Within r²SCAN+U, SmFe3(BO3)4 (R32) is found to have an electron effective mass mn* (density of states) of 21 mₑ, an effective density of states in the conduction band at 300 K of 2.3e+21 per cm³, a splitting between the lowest CB and the next like-spin CB of 0.00 eV, an effective mass of a hole (m*h) of 3.4 mₑ, a density of states effective mass of holes of 3.4 mₑ and a VB effective density of states at 300 K of 1.6e+20 per cm³.